{"compound": "La₆N₂Se₃S", "space_group": "C2", "method": "HSEsol", "V/N [Å³ per atom]": 23.6}
{"compound": "Hg₃SeTe₂", "space_group": "Pmm2", "method": "PET-MAD-S 1.6 (machine-learned potential)", "V/N [Å³ per atom]": 33.6}
{"compound": "CdZnGeO4", "space_group": "Imma", "method": "DFT (PBEsol)", "V/N [Å³ per atom]": 11.6}
{"compound": "Zn3CoN", "space_group": "P4/mmm", "method": "DFT (r2SCAN)", "V/N [Å³ per atom]": 12.4}
{"compound": "antiperovskite Mg₃NBi", "system": "at 10 gigapascals", "method": "PET-OMat-S+D3(BJ) (machine-learned potential)", "V/N [Å³ per atom]": 15.1}
{"compound": "IrB", "space_group": "Immm", "method": "DFT (PBEsol)", "V/N [Å³ per atom]": 10.9}
{"compound": "LuLi₅F₈", "space_group": "I4̄m2", "method": "hybrid DFT (HSE06)", "V/N [Å³ per atom]": 9.9}
{"compound": "Ba3TiSn2O9", "space_group": "P-3m1", "method": "DFT (PBEsol)", "V/N [Å³ per atom]": 13.5}